Computed values

When antipolar orthorhombic (Pbca) ZrO2 with S on 3.12% of the anion sites (stress-free, Zr32O62S2 cell) is calculated with HSE06 on r2SCAN+rVV10 geometries (remark: not checked against measurements), the calculated electronic band gap (counting any defect levels) is 4.39 eV. We ran r²SCAN on an O vacancy with added H and F near the interface of HfO2/SiO2 on Si(001) (0.1 Å into the amorphous SiO2 from interface 1, the upper (001) face of Si against SiO2) (remark: one site in one model; not checked against measurements) and found that its fixed-charge (q = 0) binding energy relative to free H and F atoms, positive if bound is 7.38 eV, its binding energy (positive if bound) relative to a free H atom and a free F atom (Fermi level at the VBM of Si) is 7.38 eV, its binding energy (positive if bound) relative to a free H atom and a free F atom (Fermi level at mid-gap of Si) is 7.38 eV and its binding energy (positive if bound) relative to a free H atom and a free F atom (Fermi level at the CBM of Si) is 7.38 eV.